First-principles data

Q: What does PET-OMAD-S (machine-learned potential) give for Zn$_3$MgGe$_4$Te$_{12}$ (space group Pm) (remark: doubtful: the cell and its end members may not have kept one structure)?
A: The E$_{mix}$ (ref. MgGeTe$_3$ and ZnGeTe$_3$, both Pm) is 4.166 meV atom⁻¹.

Q: What does hybrid DFT (HSE06) give for ZnMg$_3$Ge$_4$Te$_{12}$ (space group Pm) (remark: doubtful: it includes the strain energy of another functional's geometry)?
A: The E$_{mix}$ (ref. MgGeTe$_3$ and ZnGeTe$_3$, both Pm) is -6.351 meV atom⁻¹.